Simulation summary

cleavage of the Si–N bond of Si(OH)2-NH in cyclic Si(OH)2NH(SiH2NH)3, a cluster model for silicon nitride, by aqueous OH⁻, 3 further explicit waters, etchant at 1 mol/L, associative path by r2SCAN-D4/SMD//B3LYP-D4 (remark: this method missed its lab check; the change with temperature is unreliable; ωB97M-V's Si-N barriers are far below those from measured etch rates) -> log10 of the Eyring rate per bond in s⁻¹ (80 °C, 1 mol/L of etchant) 2.9
amorphous InGaZnO4 quenched at 3 K/ps, O atom (bonded to 1 Ga and 3 Zn; 3.02 Å from the defect) at interstitial H (charge -1; as a hydroxyl; nearest metals Ga at 2.4 Å, Zn at 2.5 Å, Ga at 2.5 Å, Zn at 2.7 Å and Zn at 2.8 Å) by r²SCAN (remark: not checked against measurements; a learned potential made the glass; it may ionize in a larger cell; metals trap two of the electrons, and in HSE06 such forms are almost never as stable as charge +1; includes a lasting rearrangement of the glass; without the cell's charged background, about 0.2 eV higher per unit of positive charge; with the core hole its sign may differ) -> initial-state O 1s binding-energy shift (relative to its element's mean in the defect-free film) 0.12 eV, initial-state O 1s binding-energy shift (relative to the same atom without the defect) 0.00 eV
Ce-alloyed polar Pca2₁ Hf0.5Zr0.5O2 with Ce on 6.25% of cation sites, (111) film at +1% biaxial strain, one quasi-random Hf15Zr15Ce2O64 cell, uniform polarization reversal through the tetragonal structure by r2SCAN+rVV10 -> mean travel of the anions relative to the cations 0.540 Å, effective charge of an anion over its travel -1.95 e
aniline adsorbed on Mo(110), with half a layer of O in threefold hollows (2×1), coverage 0.89 per nm², intact by r2SCAN+rVV10 -> deformation energy of the surface 0.21 eV, deformation energy of the adsorbate 0.06 eV, interaction energy of the deformed adsorbate and surface -1.65 eV, nonlocal dispersion term of the adsorption energy -0.56 eV
gaseous CF2CCHCCF by PBE0-D3(BJ) -> shortest C-F distance 1.270 Å, longest C-F distance 1.32 Å, shortest C-C distance 1.200 Å, longest C-C distance 1.42 Å, C-H distance 1.09 Å
Ir(111) with a quarter monolayer of O adsorbed at fcc hollows in a (2×2) pattern, C atom (in C2H3O; bonded to O and C, and to O of the surface) of reacted acetic acid (split into C2H3O (on Ir and O) and OH (on Ir)), coverage 0.98 per nm² by RPBE ΔSCF on r2SCAN+rVV10 geometries (remark: other products may be lower) -> core-level C 1s binding energy (from the Fermi level, calibrated to one measured line) 286.88 eV
a-In–Ga–Zn–O with cation ratio In:Ga:Zn = 4:2:3, O atom (neighbours In at 2.05 Å (which has 4 O), In at 2.07 Å (6 O), In at 2.10 Å (5 O); 2.6 Å from the defect) at an O vacancy (charge 0; the missing O was bonded to 1 In, 1 Ga and 1 Zn; nearest metals Ga at 1.5 Å, Zn at 1.6 Å, In at 2.1 Å, In at 3.2 Å and In at 3.4 Å), 1 eV broadening, energy scale calibrated to ZnO's measured peak by LAK with a full core hole on r2SCAN geometries (remark: such values missed their lab check; a learned potential made the glass) -> onset of the O K-edge absorption (where the cross-section reaches 0.25 Mb) 531.14 eV, centroid of the O K-edge absorption (over 528 to 548 eV) 538.44 eV, peak energy of the O K-edge absorption (1st of 4 peaks) 532.5 eV, peak energy of the O K-edge absorption (2nd of 4 peaks) 535.8 eV, peak energy of the O K-edge absorption (3rd of 4 peaks) 538.0 eV, peak energy of the O K-edge absorption (4th of 4 peaks) 547.3 eV
isolated neutral Se–Br atom pair, lowest electronic state found, head-on collision, by centre-of-mass energy by scalar-relativistic MP2 (remark: not checked against measurements) -> distance of closest approach (at 1000 eV) 0.612 Å
an adatom of Ti on free-standing monolayer phosphorene by HSE06 (remark: the same atoms are lower as another defect; such sites, shapes and spins missed their lab check) -> net spin moment (charge +1) 3 μB, distance from the Ti atom to its nearest neighbour, P (charge +1) 2.49 Å, height of the Ti atom above the sheet's outer atomic plane (charge +1) 1.54 Å, Bader charge of the Ti atom (charge +1) 1.11 e, net spin moment (charge 0) 2 μB, distance from the Ti atom to its nearest neighbour, P (charge 0) 2.42 Å
low quartz (SiO2), N_O-Cu_i complex, charge +2, spin 1, about C1 symmetry, nucleus: N with 2 Si at 1.76 to 1.77 Å and 1 Cu at 1.85 Å, part of the defect and with the most spin by DD-PBE0 on HSE06 geometries -> isotropic ¹⁴N hyperfine coupling a 24.7 MHz, axial ¹⁴N hyperfine coupling b (A∥ = a + 2b) 19.5 MHz, quadrupole coupling eQVzz/h of ¹⁴N 5.06 MHz, net spin on the atom (in its Voronoi cell) 0.942 electrons
a-In–Ga–Zn–O with cation ratio In:Ga:Zn = 5:1:6, Zn atom (neighbours O at 1.93, 1.96, 2.02 and 2.07 Å; nearest metal In at 2.86 Å; 4.72 Å from the defect) at an O vacancy holding one H (charge 0; as H on metal; the missing O was bonded to 2 In and 2 Zn; nearest metals In at 1.8 Å, In at 2.0 Å, In at 2.5 Å, Zn at 2.5 Å and Zn at 2.8 Å) by r²SCAN (remark: a learned potential made the glass; it may ionize in a larger cell; this form is never the stable one in HSE06) -> net s spin on the atom (in its PAW sphere) 0.003 electrons, net p spin on the atom (in its PAW sphere) 0.002 electrons, net d spin on the atom (in its PAW sphere) 0.002 electrons
beta-Si3N4 in P63/m, Ta on Si's site, charge 0, spin 1/2, about Cs symmetry, nucleus: Si with 4 N at 1.70 to 1.73 Å, 3.2 Å from the atom with the most spin by PBEsol on HSE06 geometries -> net spin on the atom (in its Voronoi cell) 0.008 electrons
gas-phase dissociative ionization e⁻ + EtPO3H2 → CH2P(O)(OH)2⁺ (rearranged) + CH3 + 2 e⁻, parent molecule: ethylphosphonic acid by CCSD(T)//ωB97X-D3(BJ) (remark: not checked against measurements) -> thermochemical threshold energy at 0 K 12.08 eV
gaseous InCl2(dmp), name: dichloro(3-dimethylaminopropyl)indium by binary-encounter-Bethe (BEB) theory on Hartree-Fock orbitals with an ωB97M-V threshold (remark: not checked against measurements) -> peak total electron-impact ionization cross section 24.2 Å², electron energy at the peak of the ionization cross section 76 eV
gaseous MoCl3(PMe3), name: trichloro(trimethylphosphine)molybdenum by r2SCAN-D4//ωB97X-D3(BJ) (remark: a ground state's spin is unsure) -> electronic energy of the doublet relative to the quartet 0.14 eV
a-Si2N2O slab carrying 1.7 NH2, 3.4 OH and 3.4 NH per nm² of surface, etch step (*NH)(*O)SiF2 + H2O(g) → (*NH)SiF2(OH) + *OH (H2O breaking the Si-O back bond; once the site has reacted with 1 HF), at the Si that starts bonded to F at 1.58, F at 1.60, O at 1.62 and N at 1.68 Å, whose 1.62 Å bond breaks, 1.18 nm² cell by RPBE//r2SCAN+rVV10 (remark: r2SCAN+rVV10 missed its lab check on barriers; a higher saddle may lie on the way; its edge-sharing tetrahedra may be unusually reactive; one patch of a glass that a learned potential made; one site of one small amorphous model; the surface is metastable, as it has a lower form) -> activation barrier (from the adsorbed state) 1.93 eV, transition-state energy (relative to the separated reactants) 1.74 eV, reverse barrier 1.25 eV